Calculated properties

mBEEF run on AgBGeO4 [No. 82], Be_B, 1 of 4 replaced finished: calculated widest gap near the Fermi level = 2.232 eV, calculated gap between filled and empty levels = 0.000 eV